Simulation summary

Within MACE-MPA-0 (machine-learned potential), RuIrCuAl (P4mm) is found to have an elastic stiffness coefficient c44 of 124.8 GPa, a Poisson's ratio (Voigt–Reuss–Hill average) of 0.302, a longitudinal acoustic velocity (polycrystalline average) of 5.276 km/s, an isotropic aggregate V_S of 2.808 km/s and a Debye temperature from elastic constants of 393.8 K. NiLaGeN (P4/nmm) was studied in hybrid DFT (HSE06), where its calculated bandgap equals 0.0 eV.